Calculated properties

Crystal, Symmetry, Case, Method, Remark, Result
"dried amorphous SiO2, with strained, exposed Si and 1.4 free OH per nm²", -, "F atom (in ClF; bonded to Cl) of reacted ClF3 (split into ClFO (with O from the slab, with no bond to the surface) and 2 × F (on Si)), coverage 0.69 per nm²", r²SCAN ΔSCF on r²SCAN+rVV10 geometries, "not checked against measurements; one small patch, and a learned potential made the glass; the surface is metastable, as it has a lower form; other products may be lower; less sure, as electrons probably drifted into a level that the hole pulls down", "F 1s core-electron binding-energy shift relative to molecular ClF3 in the gas phase, F bound to Cl, mean over 3 atoms -0.54 eV; screening-induced part of the F 1s core-level shift relative to the average of 3 F atoms bonded to Cl in free ClF3 molecules -1.07 eV"
second TS in the oxidation of the Si-Si linkage of the Si(SiH3)F2-SiH3 Si cluster by H2O2 in aqueous solution, -, "6 further explicit waters, etchant at 1 mol/L, multistep oxidation; at this point: Si-O forms, Si-Si breaks, O-O breaks and 2 H transfers", ωB97M-V/SMD//B3LYP-D4, -, Si–Si(leaving group) Wiberg bond index 0.65; charge of the central Si in Knizia's intrinsic atomic orbital scheme 1.31 e; net atomic charge of the leaving Si from IAO population analysis 0.26 e
"amorphous multicomponent oxide with In, Ga and Zn cations in a mole ratio of 1:4:1", -, "Ga atom (with a share of the trapped electrons; neighbours O at 1.93, 1.97, 2.05 and 2.09 Å; nearest metal Ga at 2.54 Å; 1.73 Å from the defect) at an O vacancy (charge 0; the missing O was bonded to 2 Ga; nearest metals Ga at 1.7 Å, Ga at 1.7 Å, Zn at 2.7 Å, Ga at 2.9 Å and Zn at 3.1 Å)", HSE06 ΔSCF on r²SCAN geometries, not checked against measurements; a learned potential made the glass, "Ga 2p chemical shift in binding energy, referenced to the average of all Ga sites in the defect-free film -0.45 eV"
orthorhombic Hf0.5Zr0.5O2 sandwiched between two TiN(111) electrodes, -, Zr atom (bonded to 1 H at 2.05 Å and 6 O at 2.13 to 2.40 Å; bonded to the added H; 2.5 Å into the orthorhombic Hf0.5Zr0.5O2 from the electrode's outer plane that the polarization points towards) at interstitial H (1.8 Å into the orthorhombic Hf0.5Zr0.5O2 from the electrode's outer plane that the polarization points towards) in a stack, r2SCAN meta-GGA, one small model of the interface; the stack's own moments are left out, Bader partial charge q of zirconium (ground state) 2.08 e; number of electrons gained by the core-ionized atom in bands within ~1 eV of E_F 0.84
a single Cu adatom at an A step (with a square microfacet) of Mg(0001), -, -, r²SCAN+rVV10, "this method missed its lab check on metal adatoms; the adatom is metastable, as it's lower once it enters or rearranges the surface", "adatom adsorption energy at the lower step edge, referenced to the isolated atom (negative if bound) -3.520 eV"
corundum (Al2O3), -, "Ru replacing Al, charge 0, spin 1/2, about C3 symmetry, nucleus: O with 3 Al at 1.85 to 2.02 Å and 1 Ru at 2.03 Å, 2.03 Å from the atom with the most spin, mean of 3 alike", r²SCAN on HSE06 geometries, -, C_Q(¹⁷O) 2.83 MHz; site spin magnetisation (Voronoi-cell integration) 0.022 electrons
gaseous Ti(OMe)4(AsH3), -, name: (arsine)tetramethoxotitanium, binary-encounter-Bethe (BEB) theory on G0W0 levels//ωB97X-D3(BJ), not checked against measurements, maximum total electron ionization cross section σ_max 29.1 Å²; position of the maximum in the electron ionisation cross-section 77 eV
inward diffusion of C at the N-terminated ε-TaN(10-11) surface, -, "1.2 C atoms/nm², from its most stable site on the surface to that up to 2.15 Å deep", rev-vdW-DF2, not checked against measurements, overall classical barrier height (ZPE excluded) 1.81 eV
gas-phase reaction [ZnMe(SH)]2 → 2 ZnMe(SH), -, -, ωB97M-V//PBE0-D3(BJ), not checked against measurements, "ΔG (298 K, 1 bar) 20 kJ mol⁻¹; ΔG (500 K, 1 bar) -18 kJ mol⁻¹; ΔG (700 K, 1 bar) -55 kJ mol⁻¹"
glassy Ga2O3, -, "O atom (bonded to 4 Ga; to 3 Ga without the defect; 3.15 Å from the defect) at an O vacancy holding two H (charge +2; as one H on metal and a hydroxyl; the missing O was bonded to 3 Ga; nearest metals Ga at 1.9 Å, Ga at 2.3 Å, Ga at 2.5 Å, Ga at 2.7 Å and Ga at 2.9 Å)", r2SCAN meta-GGA, such values missed their lab check; a learned potential made the glass, C_Q(¹⁷O) -2.01 MHz; EFG asymmetry parameter η 0.84
product complex of the gas-phase oxygen transfer IrCp + N2O → IrOCp + N2, -, triplet, ωB97X-D3(BJ), -, d(N–O) for the bond broken by the reaction 3.57 Å; MBO(N–O) for the bond broken during the reaction 0.02; distance between the Ir and O atoms that become bonded in the reaction 1.82 Å; Mayer bond order of the Ir–O bond formed in the reaction 1.44
"Si0.5Ge0.5(100), with OH on each dimer's Si and H on its Ge, on alternate sides of the row", -, "surface O atom (bonded to H, and to Si of the adsorbate; donating an H bond to O; 0.3 Å above the adsorbate-free surface's top heavy atom) beside reacted SiHCl3 (split into Cl3HOSi (with OH from the slab, with no bond to the surface) and H (on Si)), coverage 0.82 per nm²", PBEsol ΔSCF on r²SCAN+rVV10 geometries, "its lab check passed, but had no case like this; one random arrangement of the alloy; other products may be lower", "O 1s core ionization energy (relative to the vacuum level of the surface with no adsorbate, calibrated using one experimental peak) 536.87 eV"
reaction SiHCl3* → SiHCl2* + Cl* on Si-terminated NiSi2(111) precovered with 8.7 Cl per nm², -, 1.15 nm² cell, harmonic transition-state theory on r²SCAN+rVV10//rev-vdW-DF2, "the same calculation in rev-vdW-DF2 missed its lab check on clean surfaces' barriers; the surface itself rearranges; the layer rearranges into a higher form than its reference, and a lower one may exist; an adsorbed state may be short-lived; the barrier may be too high, as the path starts above the reactants' lowest state", log10 of the backward rate constant in site⁻¹ s⁻¹ at 300 °C and unit coverages 3.3
"amorphous multicomponent oxide with In, Ga and Zn cations in a mole ratio of 2:1:3", -, "O atom (bonded to 1 In, 1 Ga and 2 Zn; 2.98 Å from the defect) at an O vacancy (charge +2; the missing O was bonded to 3 In and 1 Zn; nearest metals In at 2.2 Å, Zn at 2.4 Å, In at 2.4 Å, In at 2.5 Å and Zn at 2.8 Å)", HSE06 on r²SCAN geometries, such values missed their lab check; a learned potential made the glass, C_Q(¹⁷O) -2.53 MHz
zinc-blende ZnS, F-43m, "vanadium (V, which isn't a vacancy) on Zn's site, in its lowest form at each charge", r2SCAN meta-GGA, not checked against measurements, "relaxation volume in charge state +1 with the Fermi level at the valence band maximum 5.4 Å^3; relaxation volume at charge +1, Fermi level at the bottom of the conduction band 14.7 Å^3; sensitivity of the defect formation energy to biaxial tensile strain in the (001) plane, charge state +1, electron chemical potential at the VBM -21 meV/%; first derivative of the defect formation energy with respect to tensile strain, [110] uniaxial stress, q = +1, Fermi level pinned at the top of the valence band -11 meV/%"
amorphous In-Ga oxide (In:Ga = 1:1), -, "Ga atom (bonded to 4 O; 2.51 Å from the defect) at an O vacancy (charge +2; the missing O was bonded to 3 In and 1 Ga; nearest metals In at 2.4 Å, In at 2.4 Å, Ga at 2.5 Å, In at 2.6 Å and Ga at 3.1 Å)", r2SCAN meta-GGA, such values missed their lab check; a learned potential made the glass; includes a lasting rearrangement of the glass, ⁷¹Ga QCC (C_Q) -13.4 MHz; EFG asymmetry parameter η 0.65
reaction Al(N(CH3)2)3* → Al(N(CH3)2)2* + N(CH3)2* on Al-terminated RuAl(100) precovered with 1.9 (EtCp) per nm², -, 1.61 nm² cell, harmonic transition-state theory on r²SCAN+rVV10//rev-vdW-DF2, "the same calculation in rev-vdW-DF2 missed its lab check on clean surfaces' barriers; the layer rearranges into a higher form than its reference, and a lower one may exist; the layer has a lower arrangement that the search missed; the search may have missed a lower arrangement of the layer; may be too fast, as any rise to the separated fragments isn't counted", log10(k_f/s⁻¹) at 200 °C 2.7; log10(k_f/s⁻¹) at 300 °C 4.6; log10(k_f/s⁻¹) at 400 °C 5.9
"HfO2 (polar orthorhombic, No. 29) doped with Y and V on 3.12% and 3.12% of the cation sites respectively", -, "stress-free, one quasi-random Hf30YVO64 cell, uniform polarization reversal with the polar and spacer layers swapping roles", r2SCAN meta-GGA, not checked against measurements; another path to the same state is lower, ΔE_sw (switching barrier) 46.7 meV per formula unit
"amorphous multicomponent oxide with In, Ga and Zn cations in a mole ratio of 1:2:1", -, "O atom (bonded to 2 Ga and 1 Zn; 3.20 Å from the defect) at an O vacancy holding one H (charge +1; as H on metal; the missing O was bonded to 1 In, 1 Ga and 1 Zn; nearest metals Zn at 2.0 Å, Ga at 2.0 Å, In at 2.9 Å, Ga at 3.1 Å and Ga at 3.2 Å)", HSE06 on r²SCAN geometries, such values missed their lab check; a learned potential made the glass, C_Q(¹⁷O) 5.35 MHz
Si, -, "Cu interstitial, charge 0, spin 1/2, about Td symmetry, nucleus: Si with 4 Si at 2.36 Å, 7.09 Å from the atom with the most spin, mean of 12 alike", PBEsol on HSE06 geometries, probably depends on the cell's size; the isotropic part lacks core polarization, isotropic hyperfine interaction with the ²⁹Si nucleus -2.05 MHz; ²⁹Si anisotropic hyperfine parameter b (with A∥ = a + 2b) -0.20 MHz
clean MgO(100) surface, -, "ordered monolayer of the phosphonic acid C6H7O3P (R-PO(OH)2 → RPO3H* + H*, R = phenyl, H* on a surface anion), 3.79 molecules per nm², 2 per cell", rev-vdW-DF2, "this kind of calculation missed its lab check; protons moved, so the layer isn't quite the equation's product; the molecules pull a cation off the surface, and may etch it", "film thickness from the topmost atom of the uncoated substrate to the topmost atom of the monolayer, ignoring hydrogen 7.2 Å"
reaction Al(EtCp)(CH3)* → Al(CH3)* + (EtCp)* on Al-terminated NiAl(100), -, -, rev-vdW-DF2, "this method puts whole depositions too far uphill; an adsorbate's ring lies on the surface, and has nearly left its metal", "reaction energy relative to isolated adsorbed species, without coadsorbate interactions -1.21 eV"
"amorphous multicomponent oxide with In, Ga and Zn cations in a mole ratio of 3:1:1", -, "O atom (bonded to 3 In and 1 Zn at 1.95 to 2.21 Å), defect-free, quenched sample 6", HSE06 on r²SCAN geometries, such values missed their lab check; a learned potential made the glass, C_Q(¹⁷O) -1.55 MHz
EtSH adsorbed on bare amorphous HfO2, -, "coverage 0.84 per nm², intact", ωB97M-V//r²SCAN+rVV10, "not checked against measurements; one small patch, and a learned potential made the glass; at best metastable, as a reacted form is lower in r2SCAN+rVV10", ΔE_ads (negative means binding) -1.50 eV